DFT results

compound & symmetry & case & functional & variation of the optical absorption onset with polarisation [eV] & linear absorption coefficient at a wavelength of 589 nm [per μm] & maximum theoretical power conversion efficiency (PCE) of a solar absorber layer 30 nm thick [%] & independent-particle electronic dielectric constant \\
\hline
AgCu6VMo5O24 & P1 & gap: HSE06, wavelength: 589, thickness: 30 & r2SCAN+U with independent particles and HSE06's gap & 0.00 & 0.00 & 3.9 & 4.48 \\